Simulation summary

Q: What does r2SCAN+rVV10 give for loellingite FeAs2 (101) covered by cubic Mg3NF3 (100)?
A: The work of separation (WoS) is 0.84 J m⁻², the minimum interfacial distance is 2.31 Å and the interface dipole barrier is -1.33 eV.